Calculated properties

crystal  system  functional  remark  energy of formation [eV]
rock-salt SnTe  neutral Te vacancy defect (Vac_Te), Sn-rich environment, 32 atoms per supercell  GGA-PBEsol  doubtful  1.4